First-principles data

We ran r2SCAN on HSE06 geometries on the C(N)–Ti(Al) complex in wurtzite AlN (charge -1, spin 1/2, about Cs symmetry, nucleus: Al with 4 N at 1.87 to 1.90 Å, 3.03 Å from the atom with the most spin, mean of 2 alike) and found that its quadrupole coupling eQVzz/h of ²⁷Al is 1.36 MHz and its net spin on the atom (in its Voronoi cell) is 0.005 electrons.